Simulation summary

| compound | system | functional | remark | ¹¹⁵In nuclear quadrupole coupling constant (C_Q) [MHz] | EFG tensor asymmetry |
|---|---|---|---|---|---|
| a-InGaZnO4 | In atom (bonded to 6 O; 3.03 Å from the defect) at interstitial H (charge +1; as a hydroxyl; nearest metals In at 2.4 Å, In at 2.6 Å, Ga at 2.9 Å, In at 3.0 Å and Ga at 3.1 Å) | r2SCAN | such values missed their lab check, which had only other elements; a learned potential made the glass | 95 | 0.53 |